First-principles data

1. hydroxyl-terminated monoclinic HfO₂ (1̄11) (terminal OH: 2.3 nm⁻², bridging OH: 2.3 nm⁻², H₂O: 2.3 nm⁻²), C atom (in C4H12NSi; bonded to 2 H, N and C; C-N 1.50 Å, C-C 1.53 Å) of the adsorbed product of the step O-H* + SiH2(NEt2)2 → O-SiH2(NEt2)* + HNEt2, coverage 0.76 per nm²: HSE06 ΔSCF on r2SCAN+rVV10 geometries (remark: its lab check passed, but had no case like this; the product may have lower forms) C 1s core ionization energy (relative to the vacuum level of the surface with no adsorbate, calibrated using one experimental peak) 290.28 eV
2. a-SiO₂ functionalized with OH at 4.1 groups/nm², C atom (in a molecule with no bond to the surface; bonded to 3 H and Si; one of 2 alike) of intact adsorbed SiMe2Cl2, coverage 0.69 per nm²: PBEsol ΔSCF on r2SCAN+rVV10 geometries (remark: its lab check passed, but had no case like this; one small patch, and a learned potential made the glass; the surface is metastable, as it has a lower form) C 1s core ionization energy (relative to the vacuum level of the surface with no adsorbate, calibrated using one experimental peak) 289.94 eV